Computed values

## B-for-Si substitution at plane 5, site 2 (4-fold coordinated by Si) in a-Ti₀.₅₀Si₀.₅₀-on-Si contact sample 20
r2SCAN (VASP, relaxed) results
E_seg relative to the bulk: -0.21 eV
electron Schottky barrier shift ΔφBn: 1.163 eV
ΔV (doped − undoped): -11.1 Å3

## As for Si in plane 5 (site 4, with 4 Si as neighbours) at a contact of amorphous Ti0.50Si0.50 on Si, sample 14
r2SCAN (our DFT code, on VASP's structure) results
E_seg relative to the bulk: -0.24 eV
electron Schottky barrier shift ΔφBn: -0.611 eV